1. NiRhZn2 in P4/mmm, no. 123: r²SCAN shortest Ni–Zn distance 2.53 Å, shortest Rh–Zn distance 2.53 Å
2. Ba2YUS6 in P21/c: r²SCAN+rVV10 shortest U–S distance 2.60 Å, shortest Y–S distance 2.69 Å, shortest Ba–S distance 3.15 Å
3. ZrTiGa in P4/nmm, no. 129: r²SCAN Ti–Ti nearest-neighbor distance 2.74 Å, shortest Ti–Ga distance 2.76 Å, shortest Zr–Ga distance 2.82 Å
4. Sc6PdIn2 in P-62m, no. 189: r²SCAN shortest Sc–Pd distance 2.71 Å, shortest Sc–In distance 3.08 Å
5. Sr3In2Ga9 in Immm, no. 71: r²SCAN Ga–Ga nearest-neighbor distance 2.59 Å, shortest In–Ga distance 2.83 Å, shortest Sr–Ga distance 3.29 Å
6. Nb12PdAl3 in Pmmm, no. 47: r²SCAN Nb–Nb nearest-neighbor distance 2.50 Å, shortest Nb–Al distance 2.86 Å, shortest Nb–Pd distance 2.88 Å
7. Ba2MgAs2 in P21/c: r²SCAN+rVV10 shortest Mg–As distance 2.68 Å, shortest Ba–As distance 3.26 Å
8. YMg3Pd in P2_1/m, no. 11: r²SCAN shortest Mg–Pd distance 2.76 Å, shortest Y–Pd distance 2.87 Å